Calculated properties

HP-clinoenstatite magnesium metasilicate by r2SCAN+U -> bulk modulus 121 GPa [experimental value: bulk modulus 106.9 GPa (high-pressure clinoenstatite, 300 K, isothermal, uncertainty 26 GPa)]
rhombohedral Sr12CaAu7 (R-3, #148) by r2SCAN -> bulk modulus 21 GPa
LaZnGa (P63mc) by r2SCAN+rVV10 -> bulk modulus 68 GPa
B2 IrAl (Pm-3m) by r2SCAN -> bulk modulus 252 GPa